DFT results

At the DFT-r2SCAN level, CdHfSiO5 (C2/c) shows a CBM effective mass of 0.45 m_0.

According to r²SCAN+rVV10, Sr2LaPaP4 (P2/m) has a CBM effective mass of 0.44 m_0.

At the DFT-r2SCAN level, KNdP4O12 (C2/c) shows a CBM effective mass of 0.53 m_0.

According to DFT-r2SCAN, CaPO3 (P21/c) has a CBM effective mass of 1.30 m_0.

At the DFT-r2SCAN level, Mn2SnS4 (Cmmm) shows a CBM effective mass of 0.47 m_0.

At the r²SCAN+rVV10 level, Na3BaEu2BiSb2 (Amm2) shows a CBM effective mass of 0.29 m_0.

At the r²SCAN+rVV10 level, C30H44N2O4 (P-1) shows a CBM effective mass of 30.00 m_0.

According to r²SCAN+U, tetragonal KMnF3 (I4/mcm) has a CBM effective mass of 0.53 m_0.

At the r²SCAN+rVV10 level, RbAgMgSe2 (Cmme) shows a CBM effective mass of 0.39 m_0.

According to r²SCAN+rVV10, Sc(OH)Br2·5H2O (P-1) has a CBM effective mass of 2.40 m_0.

At the DFT-r2SCAN level, AcCuAsH (P3m1) shows a CBM effective mass of 0.22 m_0.

At the DFT-r2SCAN level, defect stannite ZnGa2Se4 shows a CBM effective mass of 0.17 m_0.